Formula  System  Functional  Sn–Si distance to the 3 nearest Si neighbors [Å]  Sn–Si stretching force constant for the 3 nearest Si neighbors [eV/Å²]  Distance between Sn and its 4th closest Si neighbour [Å]  Bond-stretching force constant k between Sn and its 4th closest Si atom [eV/Å²]
4H-silicon carbide  substitutional tin impurity at the carbon site (Sn_C), 4H, hex. C lattice site, uncharged  r2SCAN  2.27  18.6  2.29  17.2